Simulation summary

Compound	Symmetry	Case	experimental value	Method	Remark	Result
WP	P-6m2	-	-	PBEsol	-	cell parameter a 3.212 Å; c-axis lattice parameter 3.191 Å
hexagonal diamond Si (11-20)	-	7.7 Å film, hydrogen-capped	-	PW91	doubtful: it includes the strain energy of another functional's geometry	surface energy referenced to the bulk and molecular H₂ 0.039 J m-2
WSiC₂	P3m1	-	-	r2SCAN	-	cell parameter a 3.103 Å; c-axis lattice parameter 5.592 Å; crystal density 8.403 g/cm^3; mean nearest-neighbour (NN) spacing 1.934 Å; mean bond length at the Si site for 4-fold coordination 1.896 Å
β-Ge₃N₄	-	point defect Si(Ge), 1 in 12	-	PBE	-	cell parameter a 8.078 Å; c-axis lattice parameter 3.095 Å; average distance from the dopant site to its 4 nearest neighbors 1.760 Å; relative change in volume per atom -1.496 %
SnSi₃C₄	P-43m	point defect Ga(Sn), 1 in 8	-	PBE+D3(BJ)	doubtful	total magnetization of the cell 0.998 Bohr magnetons
TiSi (100)	Cmmm	3.6 Å film	-	PBE	-	vacuum work function 3.69 eV
PtZnSn₂	P-3m1	-	-	PBE	without LO-TO splitting	highest-frequency Γ mode without LO–TO splitting 205 cm⁻¹
SiO₂	P1	neutral point defect Liᵢ, 24-atom cell	-	PBEsol	-	greatest distance moved by any host atom 0.174 Å
CoNi₃Si₈	Cmmm	point defect Li(Ni) (site 1 of 2), 1 in 6	-	revPBE	-	average DOS within approximately ±0.4 eV of the Fermi level 0.240 states/eV per atom
Sb₂SSeTe	R3m	ultrathin sheet, 2 layers	-	HSE06@PBE	-	theoretical electronic band gap 0.57 eV
In2Ge2O7	Fd-3m	-	In2Ge2O7 (C2/m): band gap 4.43 eV	HSE06@PBE	-	theoretical max. energy gap near E_F 3.088 eV; theoretical energy of the lowest unoccupied state relative to the highest occupied state 3.088 eV
SnGeO₄ (001)	P2₁/c	7.6 Å film	-	PBEsol	-	VBM depth below vacuum 7.28 eV
BaPbZrNbO₆	I4/mmm	-	-	PBE	doubtful: it includes the strain energy of another functional's geometry	formation enthalpy -2.58 eV/atom
LaGaO₃	Imma	-	LaGaO3 (perovskite, Pnma): density 7.208 g/cm³ (from unit-cell volume)	PBEsol	-	cell parameter a 5.466 Å; b 7.734 Å; c-axis lattice parameter 5.531 Å; crystal density 7.290 g/cm^3; mean nearest-neighbour (NN) spacing 2.054 Å; mean bond length at the Ga site for 6-fold coordination 1.975 Å
zincblende CdS (110)	-	18.6 Å film	-	PBE	doubtful: it includes the strain energy of another functional's geometry	surface energy σ 0.36 J m-2
Ir₃Co₅	Fmm2	under -3.6% of biaxial strain in the (100) plane ({11-20} on the underlying hexagonal axes)	-	PBEsol	-	cell parameter a 5.365 Å; b 7.999 Å; c-axis lattice parameter 8.534 Å
Mg₆Zn₆S₅ClSe₆	P3m1	middle pair	-	PBE	-	theoretical max. energy gap near E_F 1.391 eV; theoretical energy of the lowest unoccupied state relative to the highest occupied state 0.000 eV
TiMoSi₄	P2/c	neutral point defect V(Mo), 24-atom cell	-	r2SCAN	-	average DOS within approximately ±0.4 eV of the Fermi level 0.333 states/eV per atom
InAlPSb	P3m1	-	-	PET-OMat-S (machine-learned potential)	-	lowest Γ-point phonon frequency excluding acoustic modes (imaginary reported as negative) 46.62 cm⁻¹
K₂WCl₆ (111)	Fm-3m	5.8 Å film	-	PBE	-	vacuum work function 4.14 eV
GeSSe	P3m1	ultrathin sheet, 2 layers	-	PBEsol0	doubtful: the step to a band edge, which was taken from another method's bands, may not hold here	theoretical direct gap E_g,dir 1.766 eV
Cs4AgAu3O4	Fmm2	Co substituting for Au (site 1 of 2), 1 in 9	-	r2SCAN	-	theoretical max. energy gap near E_F 0.919 eV; theoretical energy of the lowest unoccupied state relative to the highest occupied state 0.543 eV
CoAgCu (11-20)	P3m1	6.6 Å film	-	r2SCAN	not the ground state	average DOS within approximately ±0.2 eV of the Fermi level 0.473 states/eV per atom; spin polarization near the Fermi level -43.84 %; largest on-site spin moment 2.022 Bohr magnetons
SiGe	P3m1	point defect Al(Si), 1 in 18	-	PBE	-	cell parameter a 3.954 Å; c-axis lattice parameter 6.519 Å; average distance from the dopant site to its 4 nearest neighbors 2.457 Å; relative change in volume per atom 0.600 %
Ga₆P₃SbAs₂	C2	-	-	PBE	-	crystal density 4.678 g/cm^3; mean nearest-neighbour (NN) spacing 2.440 Å; cell parameter a 12.76 Å; b 5.691 Å; c-axis lattice parameter 8.075 Å; cell angle beta (conventional cell) 108.6 deg
hexagonal graphite (C)	-	neutral point defect Fᵢ, 36-atom cell, from the pure elements	-	SevenNet-l3i5 (machine-learned potential)	doubtful: it includes the strain energy of another functional's geometry	ΔE_f 0.72 eV
InCu₃O₂ (0001)	R-3m	16.2 Å film	-	PBEsol	-	vacuum work function 4.61 eV
Mg₃Zn₂O₅ (100)	C2/m	12.8 Å film	-	SevenNet-l3i5 (machine-learned potential)	-	surface energy σ 2.15 J m-2
CdI2-type PtO₂	-	ultrathin sheet, 5 layers	-	r2SCAN	-	VBM depth below vacuum 7.31 eV
Pt₂GeSi (010)	P2₁/m	7.3 Å film	-	r2SCAN+rVV10	-	vacuum work function 4.88 eV
KLi₂PS₄	I-42m	-	-	r2SCAN	-	theoretical max. energy gap near E_F 2.837 eV; theoretical energy of the lowest unoccupied state relative to the highest occupied state 2.837 eV
TiSi2-type TiGe₂ (100)	-	6.2 Å film	-	revPBE	doubtful: it includes the strain energy of another functional's geometry	surface energy σ 1.37 J m-2